DFT results

Calculations on gaseous AlMe(dmae) (name: (2-dimethylaminoethoxo)(methyl)aluminium) with ωB97M-V//ωB97X-D3(BJ) yield an Al 3p contribution to the hole orbital after ionisation without geometry relaxation of 42 %, an Al 3s contribution to the hole orbital after ionisation without geometry relaxation of 28 %, a C 2p contribution to the hole orbital after ionisation without geometry relaxation of 10 %, an O 2p contribution to the hole orbital after ionisation without geometry relaxation of 5 %, a fraction of the vertically ionized orbital outside the occupied free-atom shells of 6 % and a root-mean-square (RMS) radius of the orbital from which the electron is removed in vertical ionization of 1.9 Å.
Calculations on C on Si's site near the interface of SiO2 on 4H-SiC(1-100) (1.1 Å into the 4H-SiC from interface 1, at a site bonded to 3 C + 1 O, Fermi level at the VBM of 4H-SiC, against graphite and Si) with r²SCAN (remark: one site in one model; not checked against measurements) yield an E^f (q = +1) of 5.22 eV, an E^f (q = 0) of 4.83 eV, an E^f (q = -1) of 7.83 eV and an E^f (q = -2) of 10.81 eV.
Calculations on outward diffusion of Cl at the Al-terminated θ-CuAl2(001) surface (1.4 Cl atoms/nm², from its most stable site 2.15 to 4.3 Å deep to that up to 2.15 Å deep) with rev-vdW-DF2 (remark: not checked against measurements; metastable, as a structure with a displaced host atom lies lower) yield an overall energy barrier without zero-point correction of 0.64 eV, a zero-point vibrational energy (ZPVE) correction to the barrier height of -0.01 eV and a kinetic prefactor (300 °C) of 4.4e+12 s⁻¹.
With optB88-vdW//rev-vdW-DF2, we obtain for the reaction Ni(CH3CH(CH3)NCHCHNC(CH3)CH3)(iPr-dad)* → Ni(iPr-dad)* + CH3CH(CH3)NCHCHNC(CH3)CH3* on Al/Ni-terminated NiAl(110) (iPr-dad: 1,4-diisopropyl-1,4-diazabutadiene) (remark: the same calculation in rev-vdW-DF2 missed its lab check; the barrier may be far too high, as the path may not begin at the reactant's lowest pose) a forward barrier E_a,fwd, referenced to the adsorbed reactant of 0.89 eV.
Calculations on the gas-phase dissociative ionization e⁻ + MoCpCl(CO)3 → MoCpCl(CO)2⁺ + CO + 2 e⁻ with B2GP-PLYP-D3(BJ)//ωB97X-D3(BJ) (remark: not checked against measurements) yield a thermochemical reaction threshold ΔE(0 K) of 8.54 eV.
Calculations on an O atom (bonded to 4 Zn; 3.75 Å from the defect) at an O vacancy holding one H (charge +1; as H on metal; the missing O was bonded to 1 In, 1 Ga and 1 Zn; nearest metals Ga at 2.0 Å, Zn at 2.0 Å, In at 2.2 Å, In at 3.2 Å and In at 3.3 Å) in amorphous In-Ga-Zn oxide (In:Ga:Zn = 4:2:3) with HSE06 on r2SCAN geometries (remark: such values missed their lab check; a learned potential made the glass; includes a lasting rearrangement of the glass) yield a ¹⁷O quadrupolar coupling constant C_Q of 1.68 MHz.
Calculations on gaseous AlFCl2 (name: dichlorofluoroaluminium) with ωB97M-V without VV10//ωB97X-D3(BJ) yield a dipole moment μ of 0.48 D.
Calculations on an O atom (bonded to 2 In and 2 Zn; 1.68 Å from the defect) at interstitial H (charge +1; as a hydroxyl; nearest metals In at 2.6 Å, Zn at 2.6 Å, In at 2.7 Å, In at 2.9 Å and In at 3.0 Å) in amorphous oxide of In and Zn in the atomic ratio 1:1 with HSE06 on r2SCAN geometries (remark: such values missed their lab check; a learned potential made the glass; includes a lasting rearrangement of the glass) yield a ¹⁷O quadrupolar coupling constant C_Q of -3.10 MHz.
Calculations on monoclinic (P21/c) HfO2 with Fe on 6.25% of the cation sites and compensating vacancies on 1.56% of the O sites (stress-free, one quasi-random Hf30Fe2O63 cell) with r2SCAN+rVV10 yield an effective coordination number around Fe of 5.4, a d_mean(Fe), bond length of 2.037 Å, an effective coordination number around Hf of 6.7, a d_mean(Hf), bond length of 2.121 Å, an effective coordination number around O of 3.4 and a d_mean(O), bond length of 2.118 Å.
Calculations on a single Mo adatom on Cu(100) with Al in a quarter of its top layer with transition-state theory on PBEsol with r2SCAN+rVV10's prefactor (remark: not checked against measurements; the added element's arrangement is assumed; the prefactor is assumed, and may be tenfold off) yield a surface exchange rate per path for the adatom at 25 °C of 1.3e+06 s⁻¹, a surface exchange rate per path for the adatom at 100 °C of 2.5e+07 s⁻¹, a surface exchange rate per path for the adatom at 250 °C of 7e+08 s⁻¹ and a surface exchange rate per path for the adatom at 400 °C of 4.5e+09 s⁻¹.
Calculations on the gas-phase reaction (CH3)3CNH2 → CH3C(CH2)CH3 + NH3 with r2SCAN+rVV10//PBE0-D3(BJ) (remark: not checked against measurements) yield a reaction enthalpy at 298 K of 64.1 kJ mol⁻¹.
With PBEsol + Boltzmann transport with a constant mean free path, we obtain for LaNiSi2 (lanthanum nickel silicide) in No. 63 (after r2SCAN structural relaxation, unit cell with c < a < b) (remark: not checked against measurements) a three-axis-averaged transverse orbital Δρ/ρ(0) at Bℓ = 100 T nm (ℓ the mean free path) of 2.1 %, a three-axis-averaged transverse orbital Δρ/ρ(0) at Bℓ = 1000 T nm (ℓ the mean free path) of 46 %, an orbital Δρ_∥/ρ_0 averaged over three axes at Bℓ = 100 T·nm of 0.94 % and an orbital Δρ_∥/ρ_0 averaged over three axes at Bℓ = 1000 T·nm of 17 %.
Calculations on GaN:B (4.17 cat%), layered hexagonal structure with the layers fixed flat (Ga46B2N48 SQS supercell, one configuration, coherent with wurtzite (0001) at +2% biaxial strain) with r2SCAN+rVV10 yield an effective coordination number around Ga of 3.3, a d_mean(Ga), bond length of 1.890 Å, an effective coordination number around B of 3.0, a d_mean(B), bond length of 1.507 Å, an effective coordination number around N of 3.0 and a d_mean(N), bond length of 1.843 Å.
Calculations on the gas-phase reaction AsH2(OH) → AsH2 + OH with ωB97M(2)//PBE0-D3(BJ) (remark: not checked against measurements) yield a BDE at 298 K of 326.9 kJ mol⁻¹.
Calculations on the band of the bend of OH bonded to Si (mixed with the bend of OH bonded to Hf and Si; Si-O stretch of OH bonded to Si; the 2nd highest in wavenumber of 3 such; one mode per cell) at the reacting site after the step O-H* + Hf(OMe)4 → O-Hf(OMe)3* + MeOH on α-cristobalite SiO2(101) surface with 4.9 single silanol groups per nm² (slab model with a cell area of 1.6 nm²) with r2SCAN+rVV10 (remark: not checked against measurements; the product may have lower forms) yield an absolute IR intensity A per cell (E-field perpendicular to the surface) of 1.8 km/mol.
Calculations on interstitial H near the interface of pseudomorphic Al0.25Ga0.75N on GaN(0001) (2.5 Å into the GaN from interface 2, the N face, (000-1), of GaN against Al0.25Ga0.75N, bonded to 1 N at charge +1, bonded to 3 Ga at charge -1) with r²SCAN (remark: one site in one model; the same calculation in HSE06 missed its lab check) yield an effective electron correlation energy, U_eff, of the defect in charge state 0 of -1.54 eV.